DFT results

Task: estimate the DFT-PBE result for orthorhombic Al6Cu6Lu [Immm, #71] (under biaxial strain of -1.6% in the (001) plane).
Answer: density of states within about 0.4 eV of the Fermi level 0.283 states/eV per atom, energy relative to the unstrained cell 5.959 meV/atom and mean in-plane stress, positive in tension -4.037 GPa

Task: estimate the DFT (LDA) result for monoclinic Hf3N6TaTi2 [C2/m, #12] (under biaxial strain of -4.5% in the (001) plane).
Answer: density of states within about 0.4 eV of the Fermi level 0.366 states/eV per atom

Q: What does optB88-vdW give for W2Re2S3Se5 [P3m1]?
A: The density of states within about 0.4 eV of the Fermi level is 0.501 states/eV per atom.

Task: estimate the DFT-r2SCAN result for CrWVO6 [P-421m] (+2.4% biaxial strain in the (001) plane).
Answer: density of states within about 0.4 eV of the Fermi level 0.165 states/eV per atom, spin polarisation near the Fermi level 75.67 % and largest spin moment on one atom 2.842 μB

Task: estimate the PBE+D3(BJ) result for orthorhombic AlAs6B5 [Amm2, #38] (at 2 GPa) (remark: doubtful).
Answer: density of states within about 0.4 eV of the Fermi level 0.096 states/eV per atom

Task: estimate the DFT-PBE result for tetragonal GeMoSi3W [P4mm, #99] (under biaxial strain of +3.6% in the (001) plane).
Answer: density of states within about 0.4 eV of the Fermi level 0.150 states/eV per atom, energy relative to the unstrained cell 47.10 meV/atom and mean in-plane stress, positive in tension 14.06 GPa

Task: estimate the DFT-PBEsol result for CaCo4O8 [R-3m] (-1% uniaxial strain along [0001]) (remark: doubtful).
Answer: density of states within about 0.4 eV of the Fermi level 0.559 states/eV per atom

Task: estimate the PBE+D3(BJ) result for TaWS2Se2 [P3m1] (-1.2% uniaxial strain along [1-100]) (remark: doubtful: the average over energy may be far from the value at the Fermi level itself, and can even change the other way).
Answer: density of states within about 0.4 eV of the Fermi level 0.355 states/eV per atom

Task: estimate the optB88-vdW result for Sn4Ge7Si [P3m1] (+0.8% biaxial strain in the (0001) plane).
Answer: density of states within about 0.4 eV of the Fermi level 0.134 states/eV per atom

Task: estimate the DFT-PBE result for PdCoSi [Pm] (remark: doubtful).
Answer: density of states within about 0.4 eV of the Fermi level 0.684 states/eV per atom

Task: estimate the DFT-PBEsol result for hexagonal LaNi2Zn [P6_3/mmc, #194] (under biaxial strain of -1.2% in the (0001) plane).
Answer: density of states within about 0.4 eV of the Fermi level 0.617 states/eV per atom, energy relative to the unstrained cell 2.814 meV/atom and mean in-plane stress, positive in tension -2.296 GPa

Task: estimate the DFT-PBEsol result for cubic LiS4Ti2 [Fd-3m, #227] (remark: doubtful).
Answer: density of states within about 0.4 eV of the Fermi level 0.483 states/eV per atom